Computed values

HfTi2Au6 (space group C2/m)
functional: r²SCAN
maximum spin moment within an atomic sphere: 0.68 Bohr magnetons

gallium vanadate (space group Pnc2)
functional: r²SCAN
B/G: 2.81
speed of sound (longitudinal): 7.49 km/s
transverse acoustic velocity: 3.68 km/s
average speed of sound: 4.13 km/s
Debye temperature (Θ_D): 576 K
amorphous limit of the lattice thermal conductivity: 1.8 W/(m·K)

Rb3AgSi4 (space group Pmmn)
functional: r²SCAN
electron effective mass m*: 0.60 m_e

La2BiInO7 (space group Imma)
functional: r²SCAN
per-atom electron population of the occupied La(5d) states: 1.1
normalized first moment of the occupied La 5d projected density of states about the VBM: -2.54 eV
per-atom electron population of the occupied La(4f) states: 0.2
normalized first moment of the occupied La 4f projected density of states about the VBM: -1.70 eV
per-atom electron population of the occupied Bi(6s) states: 1.0
normalized first moment of the occupied Bi 6s projected density of states about the VBM: -8.98 eV

CeCoAl (space group C2/m)
functional: r²SCAN
stiffness matrix element C11: 108 GPa
stiffness matrix element C12: 54.6 GPa
stiffness matrix element C13: 57.0 GPa
stiffness matrix element C22: 158 GPa
stiffness matrix element C23: 55.3 GPa
stiffness matrix element C33: 228 GPa

Mg2Ag2Ga3 (space group C2/m)
functional: r²SCAN
plasma frequency ω_p: 6.56 eV
root-mean-square Fermi velocity: 10.8 ×10⁵ m/s
ρ_0 × λ: 13.0 ×10⁻¹⁶ Ω m²
minimum plasma frequency: 6.25 eV
maximum Drude plasma frequency: 6.74 eV
resistivity–mean free path product along the best axis: 12.3 ×10⁻¹⁶ Ω m²

Ba3Hf2VO9 (space group C2/m)
functional: r2SCAN+U
hole effective mass along a direction 21° from [10−1]: 3.0 m_e
hole eff. mass (b direction): 4.5 m_e
hole effective mass along a direction 2° from [101]: 19 m_e

Cs4RaCl6 (space group R-3c)
functional: r2SCAN+rVV10
minimum Ra–Cl interatomic distance: 3.09 Å
minimum Cs–Cl interatomic distance: 3.46 Å